{"compound": "a-SiO₂ slab with 4.1 surface OH per nm²", "system": "(cyclopentadienyl)tris(dimethylamido)hafnium adsorbed on a full inhibitor layer of pivalic acid (bound by tBuCOOH + OH* → C5H9O2* + H2O; 2.8 per nm²), surface cell area 1.45 nm²", "method": "transition-state theory on ωB97M-V//r2SCAN+rVV10", "remark": "not checked against measurements; one patch of a glass that a learned potential made; the slab has a lower form; with estimated vibrations", "Arrhenius activation energy of molecular desorption at 250 °C [eV]": 0.96, "log10(k_des/s⁻¹) for molecular desorption at 150 °C": 7.7, "log10(k_des/s⁻¹) for molecular desorption at 250 °C": 9.9, "log10(k_des/s⁻¹) for molecular desorption at 350 °C": 11.4}